Within hybrid DFT (HSE06), monoclinic (P21/c) HfO2 with Sc on 12.5% of the cation sites and F on 6.25% of the anion sites (stress-free, one quasi-random Hf28Sc4O60F4 cell) is found to have a mean static relative permittivity at constant strain of 16.3, a minimum principal static dielectric constant (clamped, constant strain) of 14.2, an intermediate principal value of the clamped static dielectric tensor of 16.9 and a maximum principal value of the clamped static dielectric tensor (constant strain) of 17.8.